r²SCAN gives Ca3 In2 Si4 (space group C2/m) a second-order elastic constant C46 of 8.1 GPa. r²SCAN predicts that Ni5 Si2 Zr1 (space group Immm) has a second-order elastic constant C11 of 254 GPa, a second-order elastic constant C12 of 135 GPa, a second-order elastic constant C13 of 170 GPa, a second-order elastic constant C22 of 366 GPa, a second-order elastic constant C23 of 116 GPa and a second-order elastic constant C33 of 301 GPa. r²SCAN+U+rVV10 gives Tl2Fe2Cl7 (space group Cm) a second-order elastic constant C11 of 15.7 GPa, a second-order elastic constant C12 of 4.3 GPa, a second-order elastic constant C13 of 10.2 GPa, a second-order elastic constant C22 of 13.1 GPa, a second-order elastic constant C23 of 9.0 GPa and a second-order elastic constant C33 of 19.4 GPa. r²SCAN+U predicts that Cs1 Fe1 Mo2 O8 (space group P-3) has a second-order elastic constant C11 of 44.2 GPa, a second-order elastic constant C12 of -11.1 GPa, a second-order elastic constant C13 of 11.4 GPa, a second-order elastic constant C33 of 22.7 GPa, a second-order elastic constant C44 of 18.1 GPa and a second-order elastic constant C14 of -0.6 GPa.